DFT results

B3LYP-D4/C-PCM gives the third transition state for cleavage of the Ga–N bond in the GaN cluster model Ga(OH)F(H2O)-NHGa(OH)2(H2O) by HF2⁻ in aqueous solution (3 further explicit waters, etchant at 1 mol/L, a path on which the metal first binds the new group; at this point: Ga-N breaks and H transfer) a Ga-N bond distance (bond to the leaving group) of 2.829 Å and a modulus of the imaginary frequency ω_i of 186 cm⁻¹.

B3LYP-D4/C-PCM gives the fourth transition state in the aqueous oxidation of the Ga-N bond of GaCl2(H2O)-NH2 (a cluster model of GaN) by Br2 (3 further explicit waters, etchant at 1 mol/L, multistep oxidation; at this point: Ga-N breaks) (remark: the vibrations don't confirm a saddle) a Ga-N bond distance (bond to the leaving group) of 3.075 Å and a modulus of the imaginary frequency ω_i of 10 cm⁻¹.